Calculated properties

| Compound | Symmetry | System | Method | Cell volume per atom [A^3/atom] |
|---|---|---|---|---|
| Al5AsSb4 | R3m | at 6 GPa | r2SCAN+D3(BJ) | 25.5 |